DFT results

Within HSE06//r2SCAN+rVV10, rearranged fluorinated m-ZrO2(-111) with surface F, after 3.0 O/nm² are each replaced by 2 F (surface unit cell of 1.33 nm²) (remark: a rebuilt layer, which a real surface needn't reach) is found to have a ΔE_vac vs. the unmodified surface (referenced to the potential deep in the slab) of -0.17 eV. A C atom occupying an O lattice site in cassiterite (SnO2) (overall spin moment 0 μB when the defect charge is +6, 1 μB when it is +5) was studied in DD-r2SCAN (remark: it has rearranged away from the named sites; the same atoms are lower as another defect; one charge is never the lowest (negative U); an unsure charge correction), where its generalised configuration coordinate offset ΔQ between the +6 and +5 charge states equals 3.39 amu^½ Å and its maximum atomic displacement between charge states +6 and +5 equals 0.17 Å. A Zn atom (in C2H5OZn; bonded to O, and to 2 O of the surface) of the adsorbed product of the step O-ZnEt* + N2O → O-Zn(OEt)* + N2 (earlier: ZnEt2 binds at O-H and loses Et as C2H6) on hydroxylated wz-ZnO(0001) (5.6 μ-OH nm⁻²) (adsorbate coverage of 0.92 per nm²) was studied in HSE06 ΔSCF on r2SCAN+rVV10 geometries (remark: its lab check passed, but had no case like this; the slab has an unscreened polarization field; the slab's own field lowers the top's lines by roughly 0.2 eV against the substrate's; its calibration, in a metal, may not carry over; the product may have lower forms), where its Zn 2p3/2 BE (vs. E_vac of the adsorbate-free surface, one-point calibration to experiment) equals 1024.88 eV. Within rev-vdW-DF2, cyclo[CH2CH2CH2CH2CH2CH2] adsorbed on Al/Ru-terminated RuAl(110) (remark: this method missed its lab check on binding energies) is found to have a G_ads (harmonic), 10 Pa, 200 °C of 0.35 eV, a G_ads (harmonic), 10 Pa, 300 °C of 0.59 eV and a G_ads (harmonic), 10 Pa, 400 °C of 0.82 eV. Within r²SCAN, Os diffusion via vacancies in AlNi [Pm-3m] (substitutional on the Ni site, paired with V_Ni) is found to have a Bader charge on Os in the most stable configuration of -3.78 e, an Os magnetic moment in the lowest-energy configuration of 0 Bohr magnetons, a relaxation volume Ω_rel of the lowest-energy state of 1.5 Å³, a closest Os-Al contact in the lowest-energy structure of 2.52 Å and a closest Os-Ni contact in the lowest-energy structure of 2.86 Å. Within r²SCAN, an O atom (bonded to 1 In, 1 Ga and 1 Zn; 3.52 Å from the defect) at an O vacancy with one H 2.6 Å away (charge -1; as H on metal; the missing O was bonded to 1 Ga and 3 Zn; the metals nearest to the vacant site are Ga at 1.5 Å, Zn at 1.7 Å, Zn at 1.8 Å, Zn at 3.0 Å and Ga at 3.3 Å) in amorphous mixed oxide of indium, gallium and zinc in the atomic proportions 1:3:2 (remark: such values missed their lab check; a learned potential made the glass; metals trap two of the electrons, and in HSE06 such forms are almost never as stable as charge +1) is found to have a nuclear quadrupole coupling constant C_Q of ¹⁷O of 5.01 MHz and an EFG asymmetry parameter η of 0.36. Within PBEsol ΔSCF on r2SCAN+rVV10 geometries, a C atom (bonded to 3 H and Hf, and to 3 Ru of the surface) of intact adsorbed HfCp2Me2 on adsorbate-free Ru (0001) facet (adsorbate coverage of 0.99 per nm²) (remark: not checked against measurements; partly dissociated, with a bond stretched by over 18%) is found to have a core-level C 1s binding-energy shift (relative to C bonded to 3 H and Hf in gaseous HfCp2Me2, after adding the adsorbate-free surface's work function) of 1.59 eV. Within r2SCAN+rVV10, the reaction O-H* + BMe3 → O-BMe2* + CH4 (first ligand exchange) on hydroxylated α-Al2O3 (0001) with a bridging OH density of 15.3 nm⁻² (1.37 nm² surface cell) is found to have a vacuum-aligned highest occupied eigenvalue of the initial slab of -5.57 eV, a lowest unoccupied eigenvalue of the slab prior to the step (E_vac = 0) of -0.59 eV, an E_HOMO (slab, vs. vacuum, after reaction, any gas product removed) of -5.79 eV and a lowest unoccupied energy level of the product slab with respect to vacuum, without any gaseous by-product of -0.73 eV. Within ωB97M-V//ωB97X-D3(BJ), the gas-phase dissociative ionization e⁻ + Ti(NMe2)3(O2CH) → Ti(NMe2)3⁺ + O2CH + 2 e⁻ (remark: not checked against measurements) is found to have a thermochemical threshold at 0 K of 10.69 eV. the gas-phase ion-pair formation e⁻ + PMe2(SiMe3) → PMe2⁻ + SiMe3⁺ + e⁻ was studied in B2GP-PLYP-D3(BJ)//ωB97X-D3(BJ) (remark: not checked against measurements), where its thermochemical threshold at 0 K equals 8.69 eV. the elementary step MoF6* → MoF5* + F* on CO-covered Mo(321) with 7.2 preadsorbed CO per nm² (1.11 nm² surface supercell) was studied in optB88-vdW//rev-vdW-DF2 (remark: the same calculation in rev-vdW-DF2 missed its lab check on clean surfaces' barriers; the layer rearranges into a higher form than its reference, and a lower one may exist), where its energy of the activated complex relative to the reactant in the gas phase equals -1.93 eV. an O vacancy near the interface of SiO2 on relaxed Si0.5Ge0.5(001) (3.1 Å into the amorphous SiO2 from interface 1, at a site bonded to 2 Si) was studied in HISS (remark: one site in one model; one charge is only metastable; the same calculation in HSE06 missed its lab check), where its ε(+1/0) − E_VBM, Si0.5Ge0.5 equals -2.52 eV.